Calculated properties

Compound; Case; Method; Remark; E_act [eV]; Reverse reaction barrier relative to the adsorbed product state [eV]
H-covered Si0.75Ge0.25(001)-2×1, strained to the lattice of Si (−1.0%); reaction H* + H* → H2(g) (recombinative desorption) at the two atoms of one dimer (Si-H and Ge-H), 2.36 nm² cell; ωB97M-V//r2SCAN+rVV10; "r2SCAN+rVV10 missed its lab check on barriers; a higher saddle may lie on the way; one random arrangement of the alloy; other bonds change too; the surface rearranged as it relaxed"; 2.53; 0.66